First-principles data

Crystal, Space group, Case, Functional, Remark, Result
zirconium titanium oxide ZrTi2O, "Cmmm, no. 65", (021) facet, r²SCAN, -, H2 adsorption energy ΔE_ads in the molecular state from r2SCAN -0.45 eV
zirconium tantalum sulfide ZrTaS4, "P2/m, no. 10", "scheme: MBD-FI, parts: layers", HSE06+TS, -, E_exf (HSE06+TS) 35.1 meV/Å^2
Ti6In2O, Fm-3m, -, r²SCAN, -, modulus of rigidity (G) 59 GPa; Young's modulus (Y) 154 GPa
hafnium tantalum selenide HfTaSe, "P4/nmm, no. 129", -, r²SCAN+D4, -, magnetic moment 0.00 μB per atom
magnesium zinc telluride MgZn3Te4, "I-42m, no. 121", (110) facet, r²SCAN, -, surface energy γ 0.33 J/m^2
calcium tantalum oxide Ca2Ta2O7, "P21, no. 4", -, r²SCAN, -, magnetic moment 0.00 μB per atom
zirconium cobalt silicide ZrCoSi3, "Cmmm, no. 65", -, r²SCAN, -, modulus of rigidity (G) 102 GPa; Young's modulus (Y) 252 GPa
Os-Al compound OsAl6, "Cmcm, no. 63", -, r²SCAN, -, mean atomic volume 15.6 A^3/atom
Tm2(CN2)3, "R-3c, no. 167", -, "the study of doping limits (r²SCAN+rVV10, against HSE06's band edges)", -, p-type doping limit relative to the valence band maximum 1.89 eV; n-type Fermi-level pinning position below the conduction band edge 0.87 eV; larger of the doping-limit offsets EC − E_lim(n) and E_lim(p) − EV 1.89 eV
La5Ru3Al2, I213, no spin, r²SCAN, -, ρ 7.09 g/cm3; cohesive energy (E_coh) 5.05 eV atom⁻¹; N(EF) 0.644 per eV per atom
Ca4Ta2O9, P-3c1, -, r²SCAN, -, position of the hole polaron level relative to the valence band edge 2.22 eV; hole self-trapping energy 0.90 eV; O-centered hole polaron level depth 2.22 eV
manganese vanadium oxide MnVO4, "C2/c, no. 15", "(010) facet, on: anion", r²SCAN+U, -, anion-site hydrogen adsorption energy ΔE_ads -0.84 eV
yttrium zirconium nitride YZr3N4, "Pm-3m, no. 221", -, r²SCAN, -, modulus of rigidity (G) 160 GPa; Young's modulus (Y) 393 GPa
strontium magnesium zinc telluride SrMg3Zn12Te16, "I-4m2, no. 119", -, HSEsol, -, mean atomic volume 30.0 A^3/atom
NdIr3, R-3m, -, r²SCAN, 4f moments left out, magnetic moment 0.00 μB per atom
ruthenium oxide RuO3, "P6322, no. 182", -, r²SCAN, -, ρ 5.91 g/cm3; signed distance to the hull of all other phases (positive above) 79 meV atom⁻¹; cohesive energy (E_coh) 4.53 eV atom⁻¹; N(EF) 0.33 per eV per atom
MnP-type IrSi, "Pnma, no. 62", -, LDA, -, bulk elastic modulus 239 GPa
copper sulfide Cu5S4, "I-42m, no. 121", (114) facet, RPBE, -, surface energy γ 0.23 J/m^2
zirconium tin oxide Zr3SnO8, "Cmm2, no. 35", without spin polarization, r²SCAN, -, heat of formation -3.22 eV atom⁻¹
Y-Pd-In compound Y3Pd2In3, "P-62m, no. 189", -, r²SCAN, -, bulk elastic modulus 80 GPa
Sc-Zn-Al compound Sc4Zn3Al, "R-3m, no. 166", -, r²SCAN, -, heat of formation -0.43 eV atom⁻¹
Mg-Zn-Sn compound MgZnSn, "P63mc, no. 186", (10-10) facet, r²SCAN, -, surface energy γ 0.71 J/m^2
Bi2Sn3Te2S4, "R-3m, no. 166", -, r²SCAN+rVV10, -, modulus of rigidity (G) 23 GPa; Young's modulus (Y) 57 GPa
Bi4GeS7, "P-3m1, no. 164", In_Ge, a hydrogen-like model (on r²SCAN+rVV10's band mass), a hydrogen-like estimate, donor ionisation energy EC − ED calculated with HSE06 0.00 eV; HSE06-calculated depth ΔE of the deepest defect level from the closer of Ec and Ev 0.00 eV